{"compound": "the aqueous cleavage of the Si-C bond of Si(OH)3-CH2Cl (a cluster model of a low-k film, as made or after a plasma) by F⁻", "system": "3 further explicit waters, etchant at 1 mol/L, associative path", "method": "B3LYP-D4/C-PCM", "remark": "this method missed its lab check", "Gibbs free energy increase at 25 °C between the two points that define the ωB97M-V barrier [kJ/mol]": 143.8}
{"compound": "the aqueous cleavage of the Si-N bond of Si(NH2)2(OH)-NHSiH3 (a cluster model of silicon nitride) by two HF", "system": "3 further explicit waters, etchant at 1 mol/L, its parts already together, associative path", "method": "B3LYP-D4/C-PCM", "remark": "this method missed its lab check; probably overstates the barrier, as another protonated group would leave first; ωB97M-V's Si-N barriers are far below those from measured etch rates", "Gibbs free energy increase at 25 °C between the two points that define the ωB97M-V barrier [kJ/mol]": 49.7}
{"compound": "the aqueous oxidation of the Si-Sn bond of SiH3-SnH3 (a cluster model of SiGeSn) by H2O2", "system": "3 further explicit waters, etchant at 1 mol/L, multistep oxidation", "method": "B3LYP-D4/C-PCM", "remark": "this method missed its lab check", "Gibbs free energy increase at 25 °C between the two points that define the ωB97M-V barrier [kJ/mol]": 100.8}
{"compound": "aqueous-phase silicon–oxygen bond scission by HF2⁻ in silicon oxynitride modeled as the Si(NH2)2(OH)-OSiH3 cluster", "system": "plus 3 explicit H2O, etchant conc. 1 M, proceeding associatively", "method": "B3LYP-D4/C-PCM", "remark": "this method missed its lab check; probably overstates the barrier, as another protonated group would leave first", "Gibbs free energy increase at 25 °C between the two points that define the ωB97M-V barrier [kJ/mol]": 66.0}
{"compound": "reaction of the OH⁻ anion with Si(OH)2F–OSi(OH)3 (model compound for SiO2) that cleaves the Si–O linkage in water", "system": "plus 3 explicit H2O, etchant conc. 1 M, proceeding associatively", "method": "B3LYP-D4/C-PCM", "remark": "this method missed its lab check", "Gibbs free energy increase at 25 °C between the two points that define the ωB97M-V barrier [kJ/mol]": 36.7}
{"compound": "the aqueous cleavage of the Ge-Si bond of Ge(SiH3)F2-SiH3 (a cluster model of SiGe) by F⁻", "system": "3 further explicit waters, etchant at 1 mol/L, associative path", "method": "B3LYP-D4/C-PCM", "remark": "this method missed its lab check; B3LYP-D4 and ωB97M-V disagree, so the saddle may be misplaced; ωB97M-V's barriers for Ge and SiGe are far above those from measured etch rates", "Gibbs free energy increase at 25 °C between the two points that define the ωB97M-V barrier [kJ/mol]": 164.1}
{"compound": "the aqueous cleavage of the Si-O bond of Si(OH)3-OSiH3 (a cluster model of SiO2) by OH⁻", "system": "1 further explicit water, etchant at 1 mol/L, associative path", "method": "B3LYP-D4/C-PCM", "remark": "this method missed its lab check; with so few waters the separated reactants lie too high, so the etchant seems too reactive", "Gibbs free energy increase at 25 °C between the two points that define the ωB97M-V barrier [kJ/mol]": 61.8}
{"compound": "the aqueous oxidation of the Si-H bond of Si(NH2)3-H (a cluster model of hydrogen-rich nitride or polysilazane) by H2O2", "system": "3 further explicit waters, etchant at 1 mol/L, multistep oxidation", "method": "B3LYP-D4/C-PCM", "remark": "this method missed its lab check; probably overstates the barrier, as another protonated group would leave first", "Gibbs free energy increase at 25 °C between the two points that define the ωB97M-V barrier [kJ/mol]": 62.5}
{"compound": "breaking of the Si-N bond of the SiN_x model cluster Si(NH2)(OH)2-NHSiH3 by the HF/H3O⁺ pair in water", "system": "extra explicit H2O: 3, etchant: 1 mol/L, preassociated, mechanism: associative", "method": "B3LYP-D4/C-PCM", "remark": "this method missed its lab check; probably overstates the barrier, as another protonated group would leave first; rough, as its top isn't a saddle; ωB97M-V's Si-N barriers are far below those from measured etch rates", "Gibbs free energy increase at 25 °C between the two points that define the ωB97M-V barrier [kJ/mol]": 12.5}
{"compound": "wet-etch step in which aqueous H2O2 breaks the Ge-O bond of the GeO2 cluster model Ge(OH)3-OGeH3 while keeping its own O-O bond", "system": "plus 3 explicit H2O, etchant conc. 1 M, proceeding associatively", "method": "B3LYP-D4/C-PCM", "remark": "this method missed its lab check", "Gibbs free energy increase at 25 °C between the two points that define the ωB97M-V barrier [kJ/mol]": 50.5}
{"compound": "aqueous cleavage of the Si-N bond of Si(NH2)3-NH2 (a cluster model of silicon nitride) by H2O2 (keeping its O-O bond)", "system": "plus 3 explicit H2O, etchant conc. 1 M, proceeding associatively", "method": "B3LYP-D4/C-PCM", "remark": "this method missed its lab check; ωB97M-V's Si-N barriers are far below those from measured etch rates", "Gibbs free energy increase at 25 °C between the two points that define the ωB97M-V barrier [kJ/mol]": 49.5}
{"compound": "SiF3–CH3 + NH2O⁻(aq) (Si–C cleavage, low-k SiCOH cluster model)", "system": "plus 3 explicit H2O, etchant conc. 1 M, proceeding associatively", "method": "B3LYP-D4/C-PCM", "remark": "this method missed its lab check", "Gibbs free energy increase at 25 °C between the two points that define the ωB97M-V barrier [kJ/mol]": 137.7}
{"compound": "the aqueous cleavage of the Ta-O bond of TaO(OH)2-OTaO(OH)2 (a cluster model of Ta2O5) by OH⁻", "system": "3 further explicit waters, etchant at 1 mol/L, hydrolysis", "method": "B3LYP-D4/C-PCM", "remark": "this method missed its lab check; the metal has fewer neighbors than in many solids, so may react far more easily than its film; the metal may hold too few waters; ωB97M-V's barriers on metals are below measured ones; forms with a further bridge, which can be much lower, were left out", "Gibbs free energy increase at 25 °C between the two points that define the ωB97M-V barrier [kJ/mol]": 56.6}
{"compound": "the aqueous cleavage of the Si-O bond of Si(OSiH3)F2-OSiH3 (a cluster model of SiO2) by HF", "system": "6 further explicit waters, etchant at 1 mol/L, associative path", "method": "B3LYP-D4/C-PCM", "remark": "this method missed its lab check", "Gibbs free energy increase at 25 °C between the two points that define the ωB97M-V barrier [kJ/mol]": 62.7}
{"compound": "Si–N bond-breaking reaction between HF2⁻ and a cluster mimicking silicon nitride (Si(NH2)3-NHSi(OH)3) under aqueous conditions", "system": "plus 3 explicit H2O, etchant conc. 1 M, proceeding associatively", "method": "B3LYP-D4/C-PCM", "remark": "this method missed its lab check; probably overstates the barrier, as another protonated group would leave first; ωB97M-V's Si-N barriers are far below those from measured etch rates", "Gibbs free energy increase at 25 °C between the two points that define the ωB97M-V barrier [kJ/mol]": 43.9}
{"compound": "aqueous oxidation of the Si-H bond of Si(OSiH3)3-H (a cluster model of silicon's native oxide) by H2O2 with NH3", "system": "3 extra explicit H2O, preassociated etchant at 1 mol/L, multistep oxidation", "method": "B3LYP-D4/C-PCM", "remark": "this method missed its lab check", "Gibbs free energy increase at 25 °C between the two points that define the ωB97M-V barrier [kJ/mol]": 79.0}
{"compound": "cleavage of the Ge–Si bond by HF in water for the Ge(GeH3)(SiH3)(OH)-SiH3 cluster model of SiGe", "system": "1 M etchant, +3 explicit H2O, direct reaction, no adduct formed", "method": "B3LYP-D4/C-PCM", "remark": "this method missed its lab check; ωB97M-V's barriers for Ge and SiGe are far above those from measured etch rates", "Gibbs free energy increase at 25 °C between the two points that define the ωB97M-V barrier [kJ/mol]": 160.0}
{"compound": "aqueous-phase Si–Cl cleavage through HF attack on a SiH(SiH3)2–Cl cluster representing silicon after halogen etching", "system": "plus 3 explicit H2O, etchant conc. 1 M, proceeding associatively", "method": "B3LYP-D4/C-PCM", "remark": "this method missed its lab check", "Gibbs free energy increase at 25 °C between the two points that define the ωB97M-V barrier [kJ/mol]": 40.5}
{"compound": "cleavage of the Si–O bond by NH3 in water for the Si(OH)3-OSiH3 cluster model of SiO2", "system": "plus 3 explicit H2O, etchant conc. 1 M, proceeding associatively", "method": "B3LYP-D4/C-PCM", "remark": "this method missed its lab check", "Gibbs free energy increase at 25 °C between the two points that define the ωB97M-V barrier [kJ/mol]": 107.0}
{"compound": "water-induced Si–O bond scission in aqueous Si(OSiH3)2Cl-OSiH3 (a molecular model of SiO2)", "system": "associative route in pure H₂O, 3 explicit waters in addition to the reactants", "method": "B3LYP-D4/C-PCM", "remark": "this method missed its lab check", "Gibbs free energy increase at 25 °C between the two points that define the ωB97M-V barrier [kJ/mol]": 78.6}
{"compound": "breaking of the silicon–silicon bond in Si(SiH3)F2-SiH3 (a molecular model of silicon) by the F⁻ anion with the NH4⁺ cation in water", "system": "extra explicit H2O: 3, etchant: 1 mol/L, preassociated, mechanism: associative", "method": "B3LYP-D4/C-PCM", "remark": "this method missed its lab check", "Gibbs free energy increase at 25 °C between the two points that define the ωB97M-V barrier [kJ/mol]": 80.2}
{"compound": "aqueous-phase reaction of HF2⁻ with GeH2(GeH3)-GeH3 (Ge cluster model) that breaks the Ge-Ge bond", "system": "1 M etchant, +3 explicit H2O, direct reaction, no adduct formed", "method": "B3LYP-D4/C-PCM", "remark": "this method missed its lab check; a lower path may exist; ωB97M-V's barriers for Ge and SiGe are far above those from measured etch rates", "Gibbs free energy increase at 25 °C between the two points that define the ωB97M-V barrier [kJ/mol]": 166.1}
{"compound": "the aqueous cleavage of the Si-O bond of SiF3-OSiH3 (a cluster model of SiO2) by HF", "system": "3 further explicit waters, etchant at 1 mol/L, associative path", "method": "B3LYP-D4/C-PCM", "remark": "this method missed its lab check", "Gibbs free energy increase at 25 °C between the two points that define the ωB97M-V barrier [kJ/mol]": 35.5}
{"compound": "breaking of the silicon-hydrogen bond in SiH(GeH3)2-H (a molecular model of SiGe) by the F⁻ ion in water", "system": "plus 3 explicit H2O, etchant conc. 1 M, proceeding associatively", "method": "B3LYP-D4/C-PCM", "remark": "this method missed its lab check", "Gibbs free energy increase at 25 °C between the two points that define the ωB97M-V barrier [kJ/mol]": 129.8}
{"compound": "bond-breaking attack by aqueous OH⁻, with N(CH3)4⁺ present, on the Si–C bond of the low-k SiOCH model cluster SiF3–CH3", "system": "extra explicit H2O: 3, etchant: 1 mol/L, preassociated, mechanism: associative", "method": "B3LYP-D4/C-PCM", "remark": "this method missed its lab check", "Gibbs free energy increase at 25 °C between the two points that define the ωB97M-V barrier [kJ/mol]": 165.3}
{"compound": "cleavage of the Si–Si bond in the Si cluster model Si(SiH3)2(OH)-SiH3 by aqueous HF2⁻", "system": "plus 6 explicit H2O, etchant conc. 1 M, proceeding associatively", "method": "B3LYP-D4/C-PCM", "remark": "this method missed its lab check", "Gibbs free energy increase at 25 °C between the two points that define the ωB97M-V barrier [kJ/mol]": 90.9}
{"compound": "Cl2 oxidation of the Ge–Ge linkage of Ge(GeH3)(OH)2-GeH3 (a molecular model of germanium) in water", "system": "3 additional explicit water molecules, 1 M etchant, single-step oxidation", "method": "B3LYP-D4/C-PCM", "remark": "this method missed its lab check; ωB97M-V's barriers for Ge and SiGe are far above those from measured etch rates", "Gibbs free energy increase at 25 °C between the two points that define the ωB97M-V barrier [kJ/mol]": 62.3}
{"compound": "reaction of the HF2⁻ anion with Si(OH)F2–OSi(OH)3 (model compound for SiO2) that cleaves the Si–O linkage in water", "system": "plus 3 explicit H2O, etchant conc. 1 M, proceeding associatively", "method": "B3LYP-D4/C-PCM", "remark": "this method missed its lab check", "Gibbs free energy increase at 25 °C between the two points that define the ωB97M-V barrier [kJ/mol]": 48.2}
{"compound": "the aqueous cleavage of the Si-Si bond of SiH(SiH3)2-SiH3 (a cluster model of silicon) by HF2⁻", "system": "3 further explicit waters, etchant at 1 mol/L, associative path", "method": "B3LYP-D4/C-PCM", "remark": "this method missed its lab check", "Gibbs free energy increase at 25 °C between the two points that define the ωB97M-V barrier [kJ/mol]": 132.7}
{"compound": "cleavage of the Zr–O bond by aqueous F⁻ in the Zr(OH)2F-OZr(OH)3 cluster model of ZrO2", "system": "microsolvated by 3 extra waters, 1 mol/L etchant, metal binds the entering ligand first", "method": "B3LYP-D4/C-PCM", "remark": "this method missed its lab check; the metal has fewer neighbors than in many solids, so may react far more easily than its film; the metal may hold too few waters; ωB97M-V's barriers on metals are below measured ones; forms with a further bridge, which can be much lower, were left out", "Gibbs free energy increase at 25 °C between the two points that define the ωB97M-V barrier [kJ/mol]": 55.9}
{"compound": "H3O⁺-assisted hydrolysis of GeH2(OH)–TeGeH3 (a cluster mimicking GeTe) at the Ge–Te bond in water", "system": "1 M etchant, +3 explicit H2O, direct reaction, no adduct formed", "method": "B3LYP-D4/C-PCM", "remark": "this method missed its lab check; probably too high, as the hydronium must stay beside the bond", "Gibbs free energy increase at 25 °C between the two points that define the ωB97M-V barrier [kJ/mol]": 84.6}
{"compound": "wet-etch step in which aqueous HF2⁻ cleaves GeF3-H at the Ge-H bond", "system": "plus 3 explicit H2O, etchant conc. 1 M, proceeding associatively", "method": "B3LYP-D4/C-PCM", "remark": "this method missed its lab check; ωB97M-V's barriers for Ge and SiGe are far above those from measured etch rates", "Gibbs free energy increase at 25 °C between the two points that define the ωB97M-V barrier [kJ/mol]": 76.9}